Calculated properties

| formula | space group | case | method | remark | result | experimental value |
|---|---|---|---|---|---|---|
| Sc2Ga8Al | P4/mmm | - | r²SCAN+SOC | - | near-Fermi-level density of states (DOS, window half-width ≈ 0.4 eV) 0.334 states/eV per atom | - |
| BiAs₃S₆ | P2₁/m | - | PET-OMAD-S+D3(BJ) (machine-learned potential) | - | frequency of the lowest Γ-point optical mode (negative values denote imaginary frequencies) 38.90 1/cm | - |
| high-pressure clinoenstatite (magnesium metasilicate) | C2/c | Ga replacing Mg (Ga_Mg) (site 1 of 2), site fraction 1/12 | PET-OMat-S+D3(BJ) (machine-learned potential) | - | substitution energy E_sub 2.50 eV | - |
| GaBa₅ | P4/mmm | - | PET-MAD-S 1.6 (machine-learned potential) | - | incompressibility 11 GPa | - |
| manganese ditelluride | P3̄m1 | - | r²SCAN+rVV10 | - | near-Fermi-level density of states (DOS, window half-width ≈ 0.4 eV) 0.389 states/eV per atom; spin polarization near EF 63.22 %; maximum atom-resolved spin moment 3.699 μB | MnTe2 (cubic, Pa-3): ordered moment 5 μB (for Mn, 4.2 K) |
| Mo₂FeCsO₈ | P3̄ | neutral Cu interstitial (Cuᵢ), relative to the pure elements, supercell of 36 atoms | PBEsol | not the ground state | defect formation enthalpy ΔHf 0.71 eV | - |
| AlGaPSb | P2/m | neutral antisite Ga on the P sublattice (Ga_P), 32 atoms per supercell | r²SCAN | doubtful: the moment doesn't fit the electron count, so bands are partly filled on this k-mesh | total spin magnetic moment of the cell 0.535 μB; maximum atom-resolved spin moment 0.068 μB | - |
| PtPd4 | I4/m | - | HSE12s | - | calculated E_gap 0.00 eV | - |